DFT results

r²SCAN gives Mo2Se3Te in P-6m2 (P3m1 order with 15% unlike pairs) (remark: doubtful: it includes the strain energy of another functional's geometry) a configurational energy relative to the ordered P3m1 structure containing 6% unlike pairs of 1.109 meV atom⁻¹.